Simulation summary

Y2RhZn (P4/mmm) by r²SCAN -> plasma frequency 5.19 eV, RMS Fermi velocity 6.17 ×10⁵ m/s, ρ0λ product 11.6 ×10⁻¹⁶ Ω m², smallest principal plasma frequency 4.59 eV, Drude plasma energy (maximum over directions) 5.47 eV, product of resistivity and electron mean free path along the most favourable axis 10.5 ×10⁻¹⁶ Ω m²
Pd₉La₂Ca (R3̄m) by r²SCAN -> real part of the relative permittivity at 633 nm -3.5, dielectric loss factor ε″ at 633 nm wavelength 21
Cs₂Ca₃S₄O₁₆ (P2₁/c) by r²SCAN -> hull distance 12 meV atom⁻¹, atomization energy per atom 4.88 eV/atom, density ρ 3.17 g/cm³
RaEu2PdO5 (P4/mbm) by r²SCAN -> mean atomic volume 14.8 Å^3/atom